| formula | symmetry | theory | mh* along b [m0] | hole mass 4° off the a-axis [m0] |
|---|---|---|---|---|
| CuCrF5 | C2/m | r²SCAN+U | 3.3 | 18 |